{"formula": "SrAgSF", "sg": "P4/nmm, tetragonal", "case": "uniaxial strain ∥ [001]: -3.6%", "xc": "LDA", "computed energy gap [eV]": 1.14}